Calculated properties

We ran DFT-PBEsol on a C substitutional on Pb (C_Pb) in α-lead(IV) oxide (sublattice concentration 1/8) and found that its substitution energy E_sub is 2.60 eV.

We ran DFT-r2SCAN on the (010) facet of orthorhombic MgZnS2 (Pmc2_1, no. 26) (t_film = 6.8 Å) and found that its CBM depth below vacuum is 2.91 eV.

We ran DFT-r2SCAN on a neutral As-on-P antisite (As_P) (site 3 of 3) in monoclinic In6P5As (C2, no. 5) (36-atom supercell) and found that its calculated width of the largest electronic gap close to EF is 0.834 eV and its calculated energy gap between occupied and unoccupied states is 0.834 eV.

We ran r2SCAN+rVV10 on a neutral Pd vacancy (V_Pd) (12-fold site) in tetragonal CaYPd5Si2 (P4/mmm, no. 123) (36-atom supercell) and found that its DOS within ~0.4 eV of EF is 0.445 states/eV per atom.

When orthorhombic ScAgPtO4 (Imma, no. 74) is calculated with DFT-HSE06, the calculated width of the largest electronic gap close to EF is 2.336 eV and the calculated energy gap between occupied and unoccupied states is 2.336 eV.

When a neutral N self-interstitial (N_i) in monoclinic Hf3Zr2CN4 (C2/m, no. 12) (30-atom cell, chemical potentials of the pure elements) is calculated with MACE-MPA-0 (machine-learned potential) (remark: doubtful), the formation energy E_f is 1.84 eV.

When hexagonal Mg2PdGa3 (P6_3/mmc, no. 194) is calculated with PET-OMat-S (machine-learned potential), the bulk modulus B0 is 70 GPa.

We ran DFT-r2SCAN on the (110) facet of tetragonal W5Mo (P4/mmm, no. 123) (t_film = 8.9 Å) (remark: doubtful) and found that its DOS within ~0.2 eV of EF is 0.781 states/eV per atom.

We ran DFT-PBEsol on a slab cut parallel to the (001) plane of ScSe2 (≈10-Å-thick layer) and found that its ionisation energy is 5.16 eV.

We ran optB88-vdW on a neutral O vacancy (site 1 of 2) in CdIn2SnO6 (R3) (30-atom cell, from the pure elements) (remark: doubtful: it includes the strain energy of another functional's geometry) and found that its formation energy E_f is 3.81 eV.

We ran DFT-PBEsol on an isolated sheet of MgAl2Se4 and found that its CBM depth below vacuum is 3.64 eV.

When the (110) surface of Sc4RhPd3 (P4/mmm) (11.3 Å film) is calculated with mBEEF (remark: doubtful), the DOS within ~0.2 eV of EF is 0.611 states/eV per atom.

We ran DFT-HSE06 on a neutral Tl vacancy (V_Tl) (site 2 of 2) in monoclinic Tl2BiAsTe4 (P2/m, no. 10) (32-atom cell, chemical potentials of the pure elements) (remark: doubtful: it includes the strain energy of another functional's geometry) and found that its formation energy E_f is 1.03 eV.

When a Mg substitutional on Ga (Mg_Ga) (site 1 of 2) in rhombohedral In3GaO6 (R-3, no. 148) (sublattice concentration 1/4) is calculated with DFT (LDA) (remark: doubtful: it includes the strain energy of another functional's geometry), the substitution energy E_sub is 0.44 eV.

When the (11-20) surface of La2Zr3Zn2 (R3m) (10.2 Å film) is calculated with vdW-DF-cx (remark: doubtful: it includes the strain energy of another functional's geometry), the surface energy σ is 1.47 J/m².

When a H substitutional on O (H_O) (next to 1 In and 2 Ta) in wolframite-type indium tantalate (6.25% H-doped) is calculated with DFT-r2SCAN, the calculated width of the largest electronic gap close to EF is 3.786 eV and the calculated energy gap between occupied and unoccupied states is 0.000 eV.